Computed values

r2SCAN meta-GGA predicts that WAl3 [C2] has a formation energy of -0.09 eV/atom.